DFT results

OFR2 run on SnPb5S5Te (#156), -0.5% biaxial strain in the (0001) plane (remark: doubtful: the gap is so narrow that the bands may be crossed or inverted) finished: computed smallest direct gap = 0.683 eV
r2SCAN+D3(BJ) run on CuC2N3 (copper(I) dicyanamide) (#63), +1% uniaxial strain along [001] finished: volume = 12.8 Å³/atom